When a neutral tin-on-germanium antisite (Sn_Ge) in La4InSnGe4 (lanthanum indium tin germanide) [P4/m] (supercell size: 30 atoms, reference: pure elements) is calculated with SevenNet-l3i5 (machine-learned potential), the E_f is 0.28 eV.